Calculated properties

r2SCAN meta-GGA predicts that an O vacancy with added S near the interface of amorphous Al2O3 on amorphous InGaZnO4 (0.6 Å into the amorphous Al2O3 from interface 1) (remark: one site in one model; a lower structure may be missing; includes a wider rearrangement of the stack; its depth differs with its charge; not checked against measurements) has a passivation reaction energy (negative if exothermic) exchanging atoms with orthorhombic S8 (Fermi level at mid-gap of amorphous InGaZnO4) of 1.65 eV and an energy of the passivation reaction with H2S that releases H2 (negative = exothermic), EF at midgap of amorphous InGaZnO4 of 1.93 eV.